First-principles data

According to r2SCAN+rVV10, the reaction triazole → C2H3N3* (with its ring open; triazole = 1,2,4-triazole) on W (110), bare (surface cell area 1.13 nm²) (remark: this method missed its lab check on barriers) has an activation energy Ea referenced to the adsorbed state of 0.34 eV and an apparent barrier (transition state vs. separated reactants) of -2.23 eV.

At the optB88-vdW//r2SCAN+rVV10 level, the reaction SiMe3(NHSiMe3) → SiMe3* + NHSiMe3* (SiMe3(NHSiMe3) = hexamethyldisilazane) on clean (100) surface of TiN (surface cell area 1.16 nm²) (remark: r2SCAN+rVV10 missed its lab check on barriers; crowded by its periodic images) shows an activation energy Ea referenced to the adsorbed state of 1.39 eV and an apparent barrier (transition state vs. separated reactants) of 0.40 eV.

According to r2SCAN+rVV10, the reaction SiH2Cl2(g) → SiHCl2* + H* (dissociative adsorption) at the two atoms of one dimer (bare Ge and bare Ge) on Cl-terminated Ge(001)-(2×1) except at the reaction site (2.56 nm² supercell) (remark: this method missed its lab check on barriers) has an Ea (relative to the adsorbed state) of 0.79 eV, an apparent activation energy (TS relative to the separated reactants) of 0.07 eV, a reverse activation barrier Ea(rev) of 1.74 eV and an overall energy barrier (largest rise from any state to a later one) of 0.79 eV.

At the optB88-vdW//r2SCAN+rVV10 level, the reaction O-H* + Hf(MeCp)2Me2 → O-Hf(MeCp)Me2* + MeCpH (Hf(MeCp)2Me2 = dimethylbis(methylcyclopentadienyl)hafnium) on amorphous SiO₂ film surface with an areal OH density of 4.1/nm² (surface cell area 1.45 nm²) (remark: r2SCAN+rVV10 missed its lab check on barriers; one patch of a glass that a learned potential made; the saddle may be that of another motion; the slab has a lower form) shows an activation energy Ea referenced to the adsorbed state of 1.22 eV and an apparent barrier (transition state vs. separated reactants) of -0.08 eV.

At the RPBE//r2SCAN+rVV10 level, the ligand transfer Cl* + Sn(acac)2 → acac* + SnCl(acac), which hands acac to a top Hf atom (originally bonded to 4 O and 3 Cl) on chlorine-terminated m-HfO₂(-111) with a Cl surface density of 9.2 nm⁻² (1.31 nm² supercell) (remark: r2SCAN+rVV10 missed its lab check on barriers; a lower path may exist; includes the strain of a crowded layer; the saddle may be that of another motion) shows an activation energy Ea, referenced to the adsorbed state of 2.31 eV, an energy of the transition state relative to the isolated reactants of 2.85 eV and a maximum energy climb along the path through desorption, from any state to a later one of 2.85 eV.

At the r2SCAN+rVV10 level, the reaction SiCl2(g) → SiCl2* (addition to dangling bonds; one Si atom bonds to the bare site) at a bare Si atom on otherwise H-covered 4H-SiC(11-20) (a neighbouring C bears H, 1.07 nm² cell) (remark: this method missed its lab check on barriers; no saddle was found) shows a ΔE‡ (from the start of the path) of 0.00 eV.

At the optB88-vdW//r2SCAN+rVV10 level, the reaction SiH2I2 → SiH2I* + I* (opening one of the surface's Si-Si bonds) on Si(100)-(2×1) with two H per dimer, one on each dimer atom (surface cell area 1.18 nm²) (remark: r2SCAN+rVV10 missed its lab check on barriers) shows an activation energy Ea referenced to the adsorbed state of 1.78 eV and an apparent barrier (transition state vs. separated reactants) of 1.27 eV.

At the r2SCAN+rVV10 level, the etch step Cl2(g) → Cl (on 1 O) + Cl (on 1 Ti) (Cl2 breaking its Cl-Cl bond) on clean anatase TiO₂(101) (1.16 nm² supercell) (remark: not checked against measurements) shows an activation energy Ea, referenced to the adsorbed state of 0.77 eV, an energy of the transition state relative to the isolated reactants of 0.32 eV, a barrier height for the reverse reaction of 0.45 eV and an overall barrier (largest rise from any state to a later one) of 0.77 eV.

According to ωB97M-V//r2SCAN+rVV10, the reaction [C2H3O2]* + Hf(OiPr)4 → OiPr* + [C2H3O2]Hf(OiPr)3 (Hf(OiPr)4 = tetraisopropoxohafnium) at a full inhibitor layer of acetic acid (bound by AcOH + NH2* → C2H3O2* + NH3; 4.3 per nm²) on amorphous Si₃N₄, surface groups: 4.3 NH₂/nm² + 4.3 NH/nm² (surface cell area 1.16 nm²) (remark: not checked against measurements; crowded by its periodic images; its edge-sharing tetrahedra may be unusually reactive; one patch of a glass that a learned potential made; the slab has a lower form) has an activation energy Ea referenced to the adsorbed state of 2.24 eV.

At the HSE06-D3(BJ)//r2SCAN+rVV10 level, the reaction O-H* + Hf(MeCp)2Me2 → O-Hf(MeCp)Me2* + MeCpH (Hf(MeCp)2Me2 = dimethylbis(methylcyclopentadienyl)hafnium) on hydroxylated monoclinic ZrO2(-111), with 4.5 bridging OH per nm² (1.33 nm² cell) (remark: r2SCAN+rVV10 missed its lab check on barriers; a lower path may exist) shows an activation energy Ea referenced to the adsorbed state of 1.08 eV and an apparent barrier (transition state vs. separated reactants) of -0.28 eV.

According to rev-vdW-DF2//r2SCAN+rVV10, the reaction O-H* + MoO2(acac)2 → O-MoO2(acac)* + Hacac (MoO2(acac)2 = bis(acetylacetonato)dioxomolybdenum) on amorphous Ta₂O₅ film surface with an areal OH density of 4.7/nm² (surface cell area 1.27 nm²) (remark: r2SCAN+rVV10 missed its lab check on barriers; a higher saddle may lie on the way; a lower path may exist; one patch of a glass that a learned potential made; the slab has a lower form) has an activation energy Ea referenced to the adsorbed state of 0.26 eV and an apparent barrier (transition state vs. separated reactants) of -1.39 eV.

According to RPBE//r2SCAN+rVV10, the reaction EtOH → OEt* + H* (by O-H scission; EtOH = ethanol) on Co (0001), bare (surface cell area 0.84 nm²) (remark: r2SCAN+rVV10 missed its lab check on barriers) has an activation energy Ea referenced to the adsorbed state of 0.98 eV and an apparent barrier (transition state vs. separated reactants) of 1.06 eV.

At the optB88-vdW//r2SCAN+rVV10 level, the reaction Ru(EtCp)(NC4H4) → C11H12NRu* + H* (by C-H scission; Ru(EtCp)(NC4H4) = (ethylcyclopentadienyl)(pyrrolyl)ruthenium) on Mo (110), bare (surface cell area 1.12 nm²) (remark: r2SCAN+rVV10 missed its lab check on barriers; the adsorbed molecule has a nearly broken bond) shows an activation energy Ea referenced to the adsorbed state of 0.66 eV.

At the RPBE//r2SCAN+rVV10 level, the ligand transfer F* + Al(C2H5)3 → C2H5* + AlF(C2H5)2, which hands C2H5 to a top Ga atom (originally bonded to 3 F and 2 O) on fluorinated β-Ga2O3(010), with 11.6 F per nm² (1.37 nm² cell) (remark: r2SCAN+rVV10 missed its lab check on barriers; a ligand has nearly transferred in the adsorbed state; the saddle may be that of another motion; the surface is metastable, as it has a lower form) shows an activation energy Ea, referenced to the adsorbed state of 0.15 eV.

According to ωB97M-V//r2SCAN+rVV10, the reaction BuCCH → C6H9* + H* (by C-H scission; BuCCH = 1-hexyne) on amorphous Al₂O₃ film surface with an areal OH density of 7.2/nm² (surface cell area 1.11 nm²) (remark: r2SCAN+rVV10 missed its lab check on barriers; a lower path may exist; includes a surface proton's move; one patch of a glass that a learned potential made; the slab has a lower form) has an activation energy Ea referenced to the adsorbed state of 1.54 eV.

At the HSE06-D3(BJ)//r2SCAN+rVV10 level, the reaction Ga(CH3)3(g) + H* → Ga(CH3)2* + CH4(g) (exchange with a surface group; the molecule's C atom bonds to the surface group's H atom, and the rest of the molecule stays on the surface) at a surface N atom on H-covered (000-1) surface of AlN (three-quarters of the surface atoms H-terminated, A = 1.00 nm² per cell) (remark: not checked against measurements) shows an Ea (relative to the adsorbed state) of 1.51 eV, an apparent activation energy (TS relative to the separated reactants) of -0.41 eV and an energy barrier of the reverse surface reaction, from adsorbed products of 0.67 eV.